DFT results

| Compound | Symmetry | Method | Result |
|---|---|---|---|
| IrTaP | Pnma | r2SCAN | total magnetic moment per atom 0.00 Bohr magnetons per atom |
| Ga3Li2 | I4_1/amd | r2SCAN | formation energy -0.33 eV per atom |
| Sc2Ni | I4/mcm | PBE | ρ 4.28 g/cc; formation energy with respect to competing phases 61 meV atom⁻¹; atomisation energy per atom 4.64 eV per atom; density of states at the Fermi energy 1.92 per eV per atom |
| Au5CsSe3 | P-3m1 | PBE | V/N 35.5 Å³ per atom |
| BaGa2SiTe6 | P1 | HSEsol | calculated Eg^dir 2.10 eV; ρ 5.43 g/cc |
| WMgLaNaO6 | C2/m | r2SCAN | total magnetic moment per atom 0.00 Bohr magnetons per atom |
| Co2NiPd | P42/mmc | r2SCAN | V/N 11.9 Å³ per atom |
| Ra2SnO4 | I4/mmm | r2SCANh | calculated VBM–CBM gap 3.83 eV |